| Crystal | Symmetry | System | measured | Method | Result |
|---|---|---|---|---|---|
| Mo1 Ru1 | P-6m2 | (0001) biaxial strain, ε = -1.2% | - | PBEsol | density of states N(E) averaged over approximately EF ± 0.2 eV 0.835 states/eV per atom; average band velocity magnitude at EF 5.446 10⁵ m/s; ΔE vs. the undeformed cell 8.538 meV atom⁻¹; average in-plane stress (tensile positive) -8.149 GPa |
| Bi1 Ge2 Sb1 Se5 | P3m1 | - | - | LDA | density of states N(E) averaged over approximately EF ± 0.2 eV 0.130 states/eV per atom |
| ordered Ge0.5SiSn0.5C | Imm2 | at 3 GPa | - | LAK | density of states N(E) averaged over approximately EF ± 0.2 eV 0.248 states/eV per atom |
| Ga2 Zr3 | P4/mbm | (001) biaxial strain, ε = +0.75% | - | PBEsol | density of states N(E) averaged over approximately EF ± 0.2 eV 1.065 states/eV per atom; average in-plane stress (tensile positive) 0.833 GPa |
| Al1 B1 P2 | C2/m | at 4 GPa | - | PBEsol | density of states N(E) averaged over approximately EF ± 0.2 eV 0.240 states/eV per atom |
| Sn1 Te4 Ti1 | P-3m1 | - | - | LDA | density of states N(E) averaged over approximately EF ± 0.2 eV 0.522 states/eV per atom |
| Fe4N | Pm-3m | - | ordered moment = 2.01 μB (γ', for Fe, Fe(II) face-centre site, neutron or hyperfine field) | PBEsol | density of states N(E) averaged over approximately EF ± 0.2 eV 1.154 states/eV per atom; spin polarization near the Fermi level -33.52 %; largest local magnetic moment (spin contribution) 2.971 Bohr magnetons |
| MoSiC2 | P-4m2 | - | - | LAK | density of states N(E) averaged over approximately EF ± 0.2 eV 0.673 states/eV per atom; average band velocity magnitude at EF 3.785 10⁵ m/s |